Calculated properties

## MnP-type TeZr (010) surface in Pnma, 3.7 Å thick film
DFT (LDA) results
surface energy γ: 1.0 J/m²

## argutite (GeO2), (101) facet, 7.3 Å thick film
DFT-PBE results
remark: doubtful: it includes the strain energy of another functional's geometry
surface energy γ: 1.5 J/m²

## L12 Ag3Mg (111) surface in Pm-3m, 4.8 Å thick film
EAM (force field) results
surface energy γ: 0.7 J/m²

## ferroelectric LiNbO3 (11-20) surface in R3c, 7.7 Å thick film
DFT-PBE results
remark: doubtful: it includes the strain energy of another functional's geometry
surface energy γ: 1.1 J/m²

## pyrite IrO2 (001) surface, 7.3 Å thick film
DFT-PBEsol results
surface energy γ: 2.0 J/m²

## CoNiAl2 in P21, (001) surface, 13.7 Å film
DFT-PBEsol results
surface energy γ: 2.7 J/m²

## Ba2Si in Fm-3m, (111) surface, 9.3 Å film
PET-OMat-S (machine-learned potential) results
surface energy γ: 0.3 J/m²

## Al2AsGaP2 (11-20) surface in P3m1, 5.9 Å thick film
optB88-vdW results
remark: doubtful: it includes the strain energy of another functional's geometry
surface energy γ: 1.0 J/m²

## ZnPbNP in P3m1, (11-20) surface, 3.8 Å film
DFT-PBEsol results
surface energy γ: 0.5 J/m²

## C49 Ge2Hf (001) surface, 5.6 Å thick film
PET-OMat-S (machine-learned potential) results
surface energy γ: 1.3 J/m²

## CoFeNi (100) surface in I4mm, 3.7 Å thick film
DFT-PBEsol results
surface energy γ: 2.7 J/m²

## CGe2Si3 (11-20) surface in P3m1, 3.6 Å thick film
DFT (LDA) results
remark: doubtful: it includes the strain energy of another functional's geometry
surface energy γ: 0.7 J/m²

## C54 Si2Ti (010) surface, 4.1 Å thick film
revPBE results
remark: doubtful: it includes the strain energy of another functional's geometry
surface energy γ: 1.8 J/m²

## B20 CoGe (001) surface, 11.6 Å thick film
optB86b-vdW results
remark: doubtful: it includes the strain energy of another functional's geometry
surface energy γ: 1.6 J/m²

## Cu3Ni (111) surface in Pm-3m, 6.1 Å thick film
AM05 results
surface energy γ: 2.2 J/m²

## SrAlGe in P-6m2, (11-20) surface, 12.9 Å film
SevenNet-l3i5 (machine-learned potential) results
surface energy γ: 0.6 J/m²

## NbReSi (10-10) surface in P-62m, 11.9 Å thick film
MACE-MPA-0 (machine-learned potential) results
surface energy γ: 2.6 J/m²

## MnRuP2 in P21/m, (001) surface, 12.0 Å film
PET-OMat-S (machine-learned potential) results
surface energy γ: 1.9 J/m²

## L10 PdPt in P4/mmm, (101) surface, 13.5 Å film
PET-OMAD-S (machine-learned potential) results
surface energy γ: 1.6 J/m²

## AlCuNi (010) surface in Imm2, 6.6 Å thick film
PET-OMat-S (machine-learned potential) results
surface energy γ: 1.9 J/m²

## Nb3W (110) surface in Fm-3m, 9.2 Å thick film
PET-MAD-S 1.6 (machine-learned potential) results
surface energy γ: 2.5 J/m²

## LaMnSi2 in Cmcm, (001) surface, 8.1 Å film
RPBE results
remark: doubtful: it includes the strain energy of another functional's geometry
surface energy γ: 1.3 J/m²

## Ni3Pd2 (100) surface in C2/m, 7.4 Å thick film
DFT-PBEsol results
remark: doubtful: it includes the strain energy of another functional's geometry
surface energy γ: 2.2 J/m²

## Ni3Al4 in C2/m, (001) surface, 9.1 Å film
EAM (force field) results
surface energy γ: 1.6 J/m²

## PtZnSn2 in P-3m1, (10-10) surface, 11.4 Å film
PET-OMAD-S (machine-learned potential) results
surface energy γ: 0.8 J/m²

## AsIn3PSb (010) surface in Cm, 4.4 Å thick film
PW91 results
remark: doubtful: it includes the strain energy of another functional's geometry
surface energy γ: 0.4 J/m²

## Al3As2P (11-20) surface in P3m1, 9.9 Å thick film
DFT-r2SCAN results
remark: doubtful: it includes the strain energy of another functional's geometry
surface energy γ: 0.9 J/m²

## dhcp Co in P63/mmc, (0001) surface, 4.0 Å film
DFT-PBE results
remark: doubtful: it includes the strain energy of another functional's geometry
surface energy γ: 2.1 J/m²
measured: Co (phase not stated): mean surface energy = 1.95 J/m² (at melting point)

## Al3As3In3P2Sb (10-10) surface in P31m, 18.6 Å thick film
PET-OMat-S (machine-learned potential) results
surface energy γ: 0.5 J/m²

## C4NbW3 (100) surface in Imm2, 4.4 Å thick film
DFT-PBE results
surface energy γ: 3.4 J/m²

## GeMoSi (110) surface in I4mm, 4.6 Å thick film
DFT-PBE results
surface energy γ: 1.8 J/m²

## HfPtBi in I4mm, (110) surface, 12.1 Å film
SevenNet-0 (machine-learned potential) results
surface energy γ: 0.7 J/m²